Calculated properties

r2SCAN meta-GGA run on Mg3Fe3Ti2O12 in P1 finished: V/N = 10.1 Å^3/atom
HSE06+D3 run on SnF2 in C2/c finished: magnetic moment per atom = 0.00 Bohr magnetons per atom
DFT (PBE) run on Co2S3 in Pbcn finished: density ρ = 5.23 g/cm^3, ΔE vs. competing phases = 15 meV/atom, atomization energy per atom = 4.26 eV/atom, DOS at the Fermi level = 0.15 per eV per atom; vs expt.: Co2S3 (phase not stated): density 4.8 g/cm³
DFT (PBE) run on Cr2ReO6 in P42/mnm finished: magnetic moment per atom = 0.11 Bohr magnetons per atom